Computed values

When Al_Ti in rutile (titanium dioxide) (charge +1, spin 1, about Cs symmetry, nucleus: Ti with 6 O at 1.84 to 2.15 Å, 2.15 Å from the atom with the most spin, mean of 2 alike) is calculated with HSE06 hybrid DFT, the principal titanium-47 hyperfine parameter closest to zero is 1.27 MHz, the principal titanium-47 hyperfine parameter of intermediate magnitude is 1.45 MHz, the largest-magnitude principal value of the ⁴⁷Ti hyperfine tensor is 1.55 MHz and the core correction A1c to the isotropic ⁴⁷Ti HFCC is -0.47 MHz.